DFT results

Calculations on the reaction AsCl3(g) → AsCl2* + Cl* (dissociative adsorption) at two neighbouring rebonded atoms at a step's foot (bare Si and bare Si) on otherwise H-covered Si(001)-2×1 with rebonded SB steps (4.73 nm² cell) with r2SCAN+rVV10 (remark: not checked against measurements) yield an E_ads before reaction (negative = bound) of -1.55 eV and a ΔE_rxn from the separated reactants to the product of -3.29 eV. With ωB97M-V//r2SCAN+rVV10, we obtain for the reaction N-H* + SiMe3(NMe2) → N-SiMe3* + HNMe2 (first ligand exchange) on α-cristobalite SiO2(101) slab bearing 4.9 NH2 groups per square nanometer of surface (1.63 nm² surface cell) (remark: not checked against measurements; the surface is metastable, as it has a lower form) an E_ads before reaction (negative = bound) of -0.66 eV, a reaction energy from separated reactants to separated products of -0.45 eV, a reaction energy ΔE, separated reactants → adsorbed products (before desorption) of -0.88 eV and a ΔE_des of the gaseous product of 0.43 eV. With ωB97M-V//r2SCAN+rVV10, we obtain for the ligand transfer F* + AlCl(CH3)2 → CH3* + AlFCl(CH3), which hands CH3 to a top Hf atom (originally bonded to 5 F and 3 O) on surface-fluorinated monoclinic HfO2(-111) (F coverage: 18.3 atoms/nm²) (1.31 nm² surface cell) (remark: not checked against measurements; the starting site has a lower form; the surface is metastable, as it has a lower form) an E_ads before reaction (negative = bound) of -1.49 eV. With ωB97M-V//r2SCAN+rVV10, we obtain for the etch step (*Si)2GeF2 + HF(g) → (*Si)GeF3 + *SiH (HF breaking the Ge-Si back bond; once the site has reacted with 1 F2) on Si0.5Ge0.5(100) 2×1 with a single F bonded to each dimer atom (initial first coordination shell of one Ge: F at 1.72, 1.77 Å and Si at 2.39, 2.40 Å, in-plane cell area 1.22 nm²) (remark: not checked against measurements; one random arrangement of the alloy) an E_ads before reaction (negative = bound) of -0.54 eV and a ΔE from the separated reactants to the product of -0.31 eV. Calculations on the etch step (*N)SiF3 + MeOH(g) → *NH + SiF3(OCH3)(g) (MeOH breaking the last Si-N back bond; once the site has reacted with 2 HF; the site also has a dative bond) on β-Si3N4(0001) with NH2 and NH coverages of 6.0 and 6.0 nm⁻² (1.50 nm² surface cell) with HSE06-D3(BJ)//r2SCAN+rVV10 (remark: not checked against measurements; the reference surface relaxed to a lower form) yield an adsorption energy E_ads before reaction (negative = exothermic) of -0.56 eV, a reaction energy from separated reactants to separated products of -0.17 eV, an energy of the adsorbed products relative to the separated reactants of -0.97 eV and an E_des of the gaseous product of 0.80 eV. With rev-vdW-DF2//r2SCAN+rVV10, we obtain for the etch step (*Ge)SiH2F + H(g) → *Ge• + SiH3F(g) (H• breaking the last Si-Ge back bond, from the Si side) on Ge(111) surface with each topmost Ge atom bonded to one H atom (1.25 nm² surface cell) (remark: not checked against measurements) an adsorption energy E_ads before reaction (negative = exothermic) of -0.04 eV, a reaction energy from separated reactants to separated products of -1.34 eV, an energy of the adsorbed products relative to the separated reactants of -1.54 eV and an E_des of the gaseous product of 0.20 eV. Calculations on the reaction SiH3CH3(g) → SiH2CH3* + H* (dissociative adsorption) at two neighbouring atoms of a step's edge (bare Si and bare Si) on otherwise H-passivated 4H-SiC(000-1) surface with bilayer-high steps (2.62 nm² surface cell) with HSE06-D3(BJ)//r2SCAN+rVV10 (remark: not checked against measurements; a structure isn't fully relaxed; its electronic state is in doubt) yield an E_ads before reaction (negative = bound) of -0.39 eV and a ΔE_rxn from the separated reactants to the product of -3.28 eV.